We ran r²SCAN+rVV10 on the reaction MoCl5 → MoCl4* + Cl* at a full inhibitor layer of (dimethylamino)dimethyl(3,3,3-trifluoropropyl)silane (bound by SiMe2(C2H4CF3)(NMe2) + H* → SiC5H10F3* + C2H7N; 1.8 per nm²) on OH-terminated amorphous Al2O3 (7.2 OH nm⁻²) (1.11 nm² supercell) (remark: an unconfirmed saddle; one patch of a glass that a learned potential made; other bonds change too; the slab has a lower form) and found that its qB(reacting Al, TS) from Bader charge analysis is 2.57 e, its qB(reacting O, TS) from Bader charge analysis is -1.25 e, its qB(reacting Mo, TS) from Bader charge analysis is 2.19 e and its qB(reacting Cl, TS) from Bader charge analysis is -0.68 e. When the reaction AlCl3 → AlCl2* + Cl* at a full inhibitor layer of butanethiol (bound by BuSH → C4H9S* + ½ H2; 5.9 per nm²), less one molecule per cell, on clean (110) surface of molybdenum (1.54 nm² supercell) is calculated with r²SCAN+rVV10, the qB(reacting Al, TS) from Bader charge analysis is 1.67 e and the qB(reacting Cl, TS) from Bader charge analysis is -0.71 e.